formula & case & functional & remark & segregation energy ΔE$_{seg}$ from a bulk Ir substitutional site (negative if bound) [eV] \\
\hline
S solute at the Σ9(114)[1$\bar{1}$0] STGB in fcc Ir & substitutional at the most compressed Ir site, one solute per 1.25 nm² & DFT-r2SCAN & this method missed its lab check & -0.71 \\